We ran SevenNet-l3i5 (machine-learned potential) on the ZnRh3Hf4 (100) surface in I4/mmm, no. 139 (t_film = 11.6 Å) (remark: doubtful: the cells may differ in a second way, such as a distortion that only some of them made, so their differences needn't come from the stated change) and found that its surface energy per unit area is 1.11 J/m2.
We ran PET-OMAD-S (machine-learned potential) on the (001) surface of MgAg3ZnGa in P21/m (8.9 Å film) and found that its surface energy per unit area is 0.82 J/m2.
When the (10-10) surface of Fe4Co in P-3m1 (6.3 Å film) is calculated with MEAM (force field), the surface energy per unit area is 2.15 J/m2.
We ran r²SCAN+SOC on the AlLaSi2 (11-20) surface in P-3m1, no. 164 (t_film = 8.3 Å) (remark: doubtful: it includes the strain energy of another functional's geometry) and found that its surface energy per unit area is 0.97 J/m2.
When the Ni7W6 (10-11) surface in R-3m, no. 166 (t_film = 4.0 Å) is calculated with vdW-DF3-opt1 (remark: doubtful: it includes the strain energy of another functional's geometry), the surface energy per unit area is 3.28 J/m2.
We ran EAM (force field) on the Ag3Au (001) surface in Cmcm, no. 63 (t_film = 4.7 Å) and found that its surface energy per unit area is 0.92 J/m2.
When the SnAuPd3 (001) surface in C2/c, no. 15 (t_film = 4.6 Å) is calculated with DFT-r2SCAN, the surface energy per unit area is 1.09 J/m2.
When the Ba7Sb4O (010) surface in C2/m, no. 12 (t_film = 8.5 Å) is calculated with DFT-HSE06, the surface energy per unit area is 0.44 J/m2.